We ran r²SCAN on Ca8BaAs5P (space group P1) and found that its direction-averaged hole mass m_h (harmonic mean) is 0.627 m0, its shear modulus (VRH average) is 21.23 GPa, its VRH-averaged elastic modulus E is 54.11 GPa, its highest Γ-point phonon frequency of the simulation cell is 274.2 cm⁻¹, its formation energy referenced to the R-3 phases of BaCa8As6 and BaCa8P6 is 0.950 meV/atom and its Voigt-Reuss-Hill Poisson ratio ν_VRH is 0.275.

When Cs4Si2As3P (space group Cm) is calculated with evGW@r2SCAN, the computed bandgap is 2.53 eV.

We ran SevenNet-0 (machine-learned potential) on SrRuP (space group P4/nmm) (-2.4% biaxial strain in the (001) plane) and found that its lowest optical-branch frequency at the BZ center (negative for an imaginary mode) is 58.40 cm⁻¹.

When ZnPtVLi (space group F-43m) (fixed LiNbPtZn cell) is calculated with PBEsol+DMFT, the maximum long-time d-shell magnetic moment in the paramagnetic phase is 0.602 μB, the maximum equal-time d-shell moment is 2.289 μB and the quasiparticle mass enhancement factor m*/m_b is 1.488.

We ran PET-OMat-S (machine-learned potential) on VBa2O4 (space group I4/mmm) and found that its volume per atom is 15.8 Å³/atom.

We ran MS2 on SrBaGe (space group F-43m) (fixed BaSrSi cell) and found that its computed direct gap E_g,dir is 0.242 eV.

When TlInPBi (space group Cc) is calculated with HSE06, the formation energy referenced to the I-42d phases of In2PBi and Tl2PBi is 3.084 meV/atom.

We ran HSE06 on Lu2ZnO4 (space group Fd-3m) and found that its computed direct gap E_g,dir is 4.184 eV.

When Cu6MoTi2 (space group P6/mmm) is calculated with mBEEF, the volume per atom is 12.8 Å³/atom.

We ran r²SCAN on HgMgGe2As4 (space group I-4) (ε_[001] = +2.4%, uniaxial) and found that its average transverse strain is -0.811 %.

When MgZn3Se4 (space group P-43m) is calculated with HSE06, the volume per atom is 23.9 Å³/atom.

When AgBa2 (space group P-3m1) is calculated with WC (remark: without LO-TO splitting), the highest-frequency Γ mode without LO–TO splitting is 110 cm⁻¹.

When NbPtSe4 (space group P2/m) is calculated with vdW-DF-cx, the volume per atom is 21.9 Å³/atom.

We ran r²SCAN on SnSr6S8 (space group Fm-3m) and found that its density ρ is 3.499 g cm⁻³, its mean nearest-neighbour distance is 2.821 Å, its a-axis length is 11.96 Å and its mean Sr-site bond distance (CN = 6) is 3.004 Å.

We ran HSE06 on Mg3BN3 (space group P4/mmm) ((001) in-plane biaxial strain of +1.5%) and found that its computed bandgap is 1.20 eV.

When Hf3C2 (space group P-3m1) is calculated with r2SCAN+SOC, the E_f is -0.93 eV/atom.